Simulation summary

At the r2SCAN molecular dynamics level, a recoiling Ge atom in cubic germanium (Fd-3m, no. 227) (single 13.1 eV recoil along [-1 -0.48 0.9] in a 144-atom cell at 0 K, 4-fold Ge coordination, launched 16° from the vector to a bonded neighbour, initial line of flight passing 0.7 Å from the Ge atom 2.4 Å ahead) shows a PKA displacement at t = 59.84 fs of 1.33 Å, a PKA displacement at t = 91.49 fs of 1.56 Å, a PKA displacement at t = 134.33 fs of 1.81 Å, a PKA displacement at t = 201.83 fs of 1.63 Å, a PKA displacement at t = 301.31 fs of 0.17 Å and a PKA displacement at t = 443.45 fs of 0.73 Å.

According to r2SCAN molecular dynamics, a recoiling O atom in hafnia (monoclinic baddeleyite structure, axes a < b < c, β = 99°, bonded to 3 Hf, 192-atom cell at 0 K, kicked along [-1 -0.35 0.36], 68° from pointing at a bonded neighbour, on a line that passes 0.8 Å from the Hf atom 3.5 Å ahead, one trajectory after a recoil of 35.7 eV) has a PKA displacement at t = 27.79 fs of 3.18 Å, a PKA displacement at t = 41.91 fs of 3.34 Å, a PKA displacement at t = 62.29 fs of 3.40 Å, a PKA displacement at t = 93.77 fs of 4.20 Å, a PKA displacement at t = 139.63 fs of 3.67 Å and a PKA displacement at t = 211.29 fs of 3.53 Å.

At the r2SCAN molecular dynamics level, a recoiling Ge atom in cubic SiGe (F-43m, no. 216) (single 22.6 eV recoil along [-0.2 -1 -0.57] in a 144-atom cell at 0 K, 4-fold Si coordination, launched 29° from the vector to a bonded neighbour, initial line of flight passing 1.2 Å from the Si atom 2.1 Å ahead) shows a PKA displacement at t = 5.69 fs of 0.44 Å, a PKA displacement at t = 8.73 fs of 0.66 Å, a PKA displacement at t = 11.95 fs of 0.88 Å, a PKA displacement at t = 17.38 fs of 1.21 Å, a PKA displacement at t = 26.29 fs of 1.66 Å and a PKA displacement at t = 40.17 fs of 2.29 Å.

According to r2SCAN molecular dynamics, a recoiling N atom in Si3N4 (β-Si3N4 structure, on a threefold axis, bonded to 3 Si, 182-atom cell at 0 K, kicked about 3° off the line of one of its bonds, away from that neighbour, 58° from pointing at a bonded neighbour, 92° from the c axis, on a line that passes 1.2 Å from the N atom 2.5 Å ahead, one trajectory after a recoil of 17.2 eV) has a PKA displacement at t = 26.35 fs of 2.39 Å, a PKA displacement at t = 38.96 fs of 2.42 Å, a PKA displacement at t = 59.05 fs of 2.53 Å, a PKA displacement at t = 89.37 fs of 2.54 Å, a PKA displacement at t = 131.22 fs of 2.68 Å and a PKA displacement at t = 194.38 fs of 3.11 Å.